{"compound": "bare CoSi2(111) slab whose topmost trilayer is Si–Co–Si", "system": "C atom (bonded to 3 H and C; C-C 1.53 Å; one of 2 alike) of intact adsorbed AlEt3, adsorption density 0.91 nm⁻²", "method": "RPBE ΔSCF on r2SCAN+rVV10 geometries", "remark": "not checked against measurements; at best metastable, as a reacted form is lower", "core-level C 1s binding-energy shift (relative to C bonded to 3 H and C in gaseous AlEt3, after adding the adsorbate-free surface's work function) [eV]": -1.25}
{"compound": "clean Rh(111)", "system": "C atom (bonded to 2 H and 2 C; one of 2 alike) of intact adsorbed Ru(EtCp)2, adsorption density 1.01 nm⁻²", "method": "PBEsol ΔSCF on r2SCAN+rVV10 geometries", "remark": "not checked against measurements; partly dissociated, with a bond stretched by over 18%", "core-level C 1s binding-energy shift (relative to C bonded to 2 H and 2 C in gaseous Ru(EtCp)2, after adding the adsorbate-free surface's work function) [eV]": -0.28}
{"compound": "clean Cu(111)", "system": "C atom (in CO; bonded to O, and to 3 Cu of the surface) of the adsorbed product of the step Mo(CO)6 → Mo(CO)5* + CO*, adsorption density 1.14 nm⁻²", "method": "PBEsol ΔSCF on r2SCAN+rVV10 geometries", "remark": "not checked against measurements; the product may have lower forms", "C 1s core-level shift (work function of the adsorbate-free surface added) with respect to C bound to O and Mo in gaseous molybdenum hexacarbonyl [eV]": -2.73}
{"compound": "hydroxylated wurtzite ZnO(0001), with 5.6 bridging OH per nm²", "system": "C atom (in C2H5Zn; bonded to 2 H, C and Zn) of the adsorbed product of the step O-H* + ZnEt2 → O-ZnEt* + C2H6, coverage 0.92 per nm²", "method": "r2SCAN ΔSCF on r2SCAN+rVV10 geometries", "remark": "not checked against measurements; the slab has an unscreened polarization field; the product may have lower forms", "core-level C 1s binding-energy shift (relative to C bonded to 2 H, C and Zn in gaseous ZnEt2) [eV]": -2.28, "initial-state part of the C 1s shift (relative to C bonded to 2 H, C and Zn in gaseous ZnEt2) [eV]": -1.07, "final-state (screening) part of the C 1s shift (relative to C bonded to 2 H, C and Zn in gaseous ZnEt2) [eV]": -1.21}
{"compound": "bare TiN(100)", "system": "C atom (bonded to 3 H and C; one of 4 alike) of intact adsorbed SiH3(NiPr2), coverage 0.86 per nm²", "method": "RPBE ΔSCF on r2SCAN+rVV10 geometries", "remark": "not checked against measurements; the hole is probably overscreened in this small cell; a charge-transfer final state, so the main line may lie higher", "C 1s core-level shift relative to C bonded to 3 H and one C in gas-phase SiH3(NiPr2) after adding the work function of the adsorbate-free surface [eV]": -1.56}
{"compound": "(101)-oriented α-cristobalite SiO2 with a single-silanol surface concentration of 4.9 × 10¹⁴ cm⁻²", "system": "C atom (in C4H11HfO3; bonded to 2 H, O and C; one of 2 alike) of the adsorbed product of the step O-Hf(OEt)3* + H2O → O-Hf(OH)(OEt)2* + EtOH (earlier: Hf(OEt)4 monomer binds at O-H and loses OEt as EtOH), adsorption density 0.61 nm⁻²", "method": "r2SCAN ΔSCF on r2SCAN+rVV10 geometries", "remark": "not checked against measurements; the product may have lower forms", "core-level C 1s binding-energy shift (relative to C bonded to 2 H, O and C in gaseous Hf(OEt)4) [eV]": -0.05, "initial-state part of the C 1s shift (relative to C bonded to 2 H, O and C in gaseous Hf(OEt)4) [eV]": 0.65, "final-state (screening) part of the C 1s shift (relative to C bonded to 2 H, O and C in gaseous Hf(OEt)4) [eV]": -0.70}
{"compound": "Al2O3 (amorphous, 7.2 surface F per nm²)", "system": "C atom (bonded to 2 H and C, and to Al of the surface) of intact adsorbed AlEt3, adsorption density 0.90 nm⁻²", "method": "r2SCAN ΔSCF on r2SCAN+rVV10 geometries", "remark": "not checked against measurements; one small patch, and a learned potential made the glass; the surface is metastable, as it has a lower form; partly dissociated, with a bond stretched by over 18%; a bond of the surface opens", "carbon 1s core-electron binding energy shift (ΔCEBE) from C bonded to 2 H, C and Al in an isolated Al(C₂H₅)₃ molecule [eV]": 1.01, "initial-state part of the C 1s shift (relative to C bonded to 2 H, C and Al in gaseous AlEt3) [eV]": 1.95, "final-state (screening) part of the C 1s shift (relative to C bonded to 2 H, C and Al in gaseous AlEt3) [eV]": -0.94}
{"compound": "bare RuAl(110)", "system": "C atom (bonded to 2 H, and to 2 Ru and Al of the surface) of intact adsorbed CH2, coverage 1.00 per nm²", "method": "RPBE ΔSCF on r2SCAN+rVV10 geometries", "remark": "not checked against measurements", "C 1s BE shift from C with 4 bonded H neighbors in CH4 vapor (WF of the adsorbate-free surface added) [eV]": -3.07}
{"compound": "cubic diamond (carbon)", "system": "pair made of oxygen on a lattice site and arsenic on a lattice site (OC–AsC), charge +1, atom: C with 1 O at 1.42 Å and 3 C at 1.49 to 1.59 Å, 1.4 Å from the defect", "method": "HSE06 ΔSCF on r2SCAN geometries", "remark": "such values missed their lab check", "ΔEB(C 1s) relative to the perfect crystal [eV]": 2.85}
{"compound": "(2×2)-O_fcc/Ir(111) at θ_O = 0.25", "system": "C atom (bonded to H and 2 C; one of 4 alike) of intact adsorbed benzotriazole, adsorption density 0.98 nm⁻²", "method": "PBEsol ΔSCF on r2SCAN+rVV10 geometries", "remark": "not checked against measurements; a charge-transfer final state, so the main line may lie higher", "core-level C 1s binding-energy shift (relative to C bonded to H and 2 C in gaseous benzotriazole, 1.38 and 1.40 Å from its heavy neighbours, after adding the adsorbate-free surface's work function) [eV]": -0.47}
{"compound": "Si(100)-(2×1), with one Cl on each dimer atom", "system": "C atom (bonded to H, C and N; one of 2 alike) of intact adsorbed imidazole, coverage 0.85 per nm²", "method": "HSE06 ΔSCF on r2SCAN+rVV10 geometries", "remark": "not checked against measurements; a bond of the surface opens; less sure, as electrons probably drifted into a level that the hole pulls down", "core-level C 1s binding-energy shift (relative to C bonded to H, C and N in gaseous imidazole, 1.37 and 1.37 Å from its heavy neighbours) [eV]": 1.00}
{"compound": "nitrided SiO2 film on the polar 4H-SiC surfaces", "system": "C atom (bonded to 1 C at 1.67 Å and 4 Si at 1.78 to 1.89 Å; 1.7 Å from the defect's centre; 1.7 Å into the 4H-SiC from the interface at the Si face (0001) of 4H-SiC) at a C dangling bond (backed by three Si, a C adatom over a second-layer C) (charge +1; at the interface at the Si face (0001) of 4H-SiC) in a stack", "method": "PBEsol ΔSCF on HSE06 geometries", "remark": "atoms' shifts narrowly missed their lab check; one small model of the interface", "C 1s core-level shift relative to the same atom in the defect-free structure [eV]": 2.16, "C 1s ΔBE, initial-state part (with defect minus without, same atom) [eV]": 2.31, "final-state relaxation contribution to the C 1s BE shift vs. the same atom with no defect [eV]": -0.15}
{"compound": "hydroxylated monoclinic HfO2(-111) surface (2.3 terminal OH/nm², 2.3 bridging OH/nm²)", "system": "C atom (bonded to 3 H and O; one of 3 alike) of intact adsorbed Si(nPr)(OMe)3, adsorption density 0.76 nm⁻²", "method": "r2SCAN ΔSCF on r2SCAN+rVV10 geometries", "remark": "not checked against measurements", "core-level C 1s binding-energy shift (relative to C bonded to 3 H and O in gaseous Si(nPr)(OMe)3) [eV]": -0.82, "initial-state part of the C 1s shift (relative to C bonded to 3 H and O in gaseous Si(nPr)(OMe)3) [eV]": 0.42, "final-state (screening) part of the C 1s shift (relative to C bonded to 3 H and O in gaseous Si(nPr)(OMe)3) [eV]": -1.24}
{"compound": "clean Mo(110)", "system": "C atom (bonded to 3 H and N; one of 2 alike) of intact adsorbed SiMe3(NMe2), adsorption density 0.89 nm⁻²", "method": "r2SCAN ΔSCF on r2SCAN+rVV10 geometries", "remark": "not checked against measurements; at best metastable, as a reacted form is lower", "C 1s binding energy plus the adsorbate-free surface's work function, minus the 1s binding energy of C bonded to 3 H and one N in gas-phase Me3SiNMe2 [eV]": -0.64, "initial-state contribution to the C 1s core-level shift relative to C bonded to 3 H and N in gas-phase SiMe3(NMe2), with the work function of the adsorbate-free surface added [eV]": 2.04, "core-hole screening contribution to the C 1s BE shift with respect to C bonded to 3 H and one N in the free Me3SiNMe2 molecule, with the pre-adsorption work function added [eV]": -2.68}
{"compound": "Ru(0001) surface with a 1/4 ML p(2×2) oxygen adlayer in hcp hollow sites", "system": "C atom (bonded to 2 O and C) of intact adsorbed EtCOOH, adsorption density 0.99 nm⁻²", "method": "r2SCAN ΔSCF on r2SCAN+rVV10 geometries", "remark": "not checked against measurements", "C 1s core-electron binding energy shift (ΔCEBE) from C bonded to 2 O and C in an isolated EtCOOH molecule, with the adsorbate-free slab's work function added [eV]": -2.16, "initial-state part of the C 1s shift (relative to C bonded to 2 O and C in gaseous EtCOOH, after adding the adsorbate-free surface's work function) [eV]": 1.60, "final-state (screening) part of the C 1s shift (relative to C bonded to 2 O and C in gaseous EtCOOH, after adding the adsorbate-free surface's work function) [eV]": -3.76}
{"compound": "clean Ta(110)", "system": "C atom (in C2H5S; bonded to 2 H, C and S) of reacted EtSH (split into C2H5S (on Ta) and H (on Ta)), adsorption density 0.81 nm⁻²", "method": "r2SCAN ΔSCF on r2SCAN+rVV10 geometries", "remark": "not checked against measurements; other products may be lower", "core-level C 1s binding-energy shift (relative to C bonded to 2 H, C and S in gaseous EtSH, after adding the adsorbate-free surface's work function) [eV]": -1.65, "initial-state part of the C 1s shift (relative to C bonded to 2 H, C and S in gaseous EtSH, after adding the adsorbate-free surface's work function) [eV]": 1.21, "final-state (screening) part of the C 1s shift (relative to C bonded to 2 H, C and S in gaseous EtSH, after adding the adsorbate-free surface's work function) [eV]": -2.86}
{"compound": "bare NiAl (110) substrate", "system": "C atom (in C4H10Ga; bonded to 2 H, C and Ga; one of 2 alike) of reacted GaEt3 (split into C4H10Ga (on Al and Ni) and C2H5 (on Al and Ni)), adsorption density 1.08 nm⁻²", "method": "PBEsol ΔSCF on r2SCAN+rVV10 geometries", "remark": "not checked against measurements; other products may be lower", "core-level C 1s binding-energy shift (relative to C bonded to 2 H, C and Ga in gaseous GaEt3, after adding the adsorbate-free surface's work function) [eV]": -1.28}
{"compound": "(111) facet of In2O3 in the bixbyite structure, hydroxylated to 3.4 bridging OH per nm²", "system": "C atom (in C2H5S; bonded to 2 H, C and S) of reacted EtSH (split into C2H5S (on In) and H (on O)), adsorption density 0.56 nm⁻²", "method": "PBEsol ΔSCF on r2SCAN+rVV10 geometries", "remark": "not checked against measurements; other products may be lower", "core-level C 1s binding-energy shift (relative to C bonded to 2 H, C and S in gaseous EtSH) [eV]": -2.04}
{"compound": "am-InGaZnO4 with a surface OH concentration of 6.9 per nm²", "system": "C atom (bonded to 3 H and Al; one of 2 alike) of intact adsorbed AlMe2(OiPr), adsorption density 0.86 nm⁻²", "method": "HSE06 ΔSCF on r2SCAN+rVV10 geometries", "remark": "not checked against measurements; one small patch, and a learned potential made the glass; the surface is metastable, as it has a lower form; a bond of the surface opens", "C 1s core-electron binding energy shift (ΔCEBE) relative to C attached to 3 H and Al in an isolated (CH3)2AlOCH(CH3)2 molecule [eV]": -1.46}
{"compound": "2H-tungsten disulfide", "system": "pair made of a tungsten monovacancy and a substitutional carbon impurity at the sulfur site (VW–CS), 2H polytype, at the measured lattice, charge -2, atom: C with 2 S at 1.79 Å and 2 W at 2.13 to 2.25 Å, part of the defect", "method": "r2SCAN ΔSCF", "remark": "such values missed their lab check", "ΔEB(C 1s) relative to C_S (q = -2) [eV]": 2.44, "initial-state component of the C 1s XPS chemical shift, referenced to carbon substituting for sulfur in the -2 charge state [eV]": 2.08, "core-hole screening contribution to the C 1s binding-energy shift with respect to substitutional C_S with charge -2 [eV]": 0.36}
{"compound": "hydroxylated anatase TiO2(001) surface (4.7 terminal OH/nm²)", "system": "C atom (in C6H19N2Si, which has no bond to the surface; bonded to 3 H and N; C-N 1.49 Å; one of 3 alike) of reacted SiMe2(NMe2)2 (turned into C6H19N2Si (with H from the slab, with no bond to the surface)), adsorption density 0.78 nm⁻²", "method": "PBEsol ΔSCF on r2SCAN+rVV10 geometries", "remark": "not checked against measurements; the real surface's full reconstruction is left out; other products may be lower", "C 1s BE shift referenced to C attached to 3 H and one N in BDMADMS vapor [eV]": 0.89}
{"compound": "bare β-Si3N4(0001)", "system": "C atom (bonded to 3 H and Al) of intact adsorbed AlMe3, coverage 0.67 per nm²", "method": "r2SCAN ΔSCF on r2SCAN+rVV10 geometries", "remark": "not checked against measurements; the surface is metastable, as it has a lower form; at best metastable, as a reacted form is lower", "ΔBE(C 1s) vs. C bonded to 3 H and Al in AlMe3(g) [eV]": 0.88, "initial-state shift ΔE_init(C 1s) relative to C bonded to 3 H and Al in a free AlMe3 molecule [eV]": 1.89, "final-state (screening) part of the C 1s shift (relative to C bonded to 3 H and Al in gaseous AlMe3) [eV]": -1.01}
{"compound": "clean W(110)", "system": "C atom (in C8H23HfN4; bonded to 3 H and N; one of 7 alike) of reacted Hf(NMe2)4 (split into C8H23HfN4 (on W) and H (on W)), adsorption density 0.88 nm⁻²", "method": "r2SCAN ΔSCF on r2SCAN+rVV10 geometries", "remark": "not checked against measurements; other products may be lower", "BE(C 1s) + Φ(adsorbate-free surface) − BE(C 1s, C bonded to 3 H and N in Hf(NMe2)4 gas) [eV]": -0.34, "ΔBE_initial(C 1s) vs. C bonded to 3 H and N in Hf(NMe2)4(g), with Φ of the adsorbate-free surface added [eV]": 1.98, "final-state (screening) part of the C 1s shift (relative to C bonded to 3 H and N in gaseous Hf(NMe2)4, after adding the adsorbate-free surface's work function) [eV]": -2.32}
{"compound": "aluminum nitride", "system": "pair made of a nitrogen monovacancy and a substitutional carbon impurity at the nitrogen site (VN–CN), charge 0, atom: C with 4 Al at 1.86 to 1.94 Å, part of the defect", "method": "r2SCAN ΔSCF", "remark": "such values missed their lab check", "ΔEB(C 1s) relative to C_N (q = -1) [eV]": 0.79, "initial-state component of the C 1s XPS chemical shift, referenced to carbon substituting for nitrogen in the -1 charge state [eV]": 0.92, "core-hole screening contribution to the C 1s binding-energy shift with respect to substitutional C_N with charge -1 [eV]": -0.13}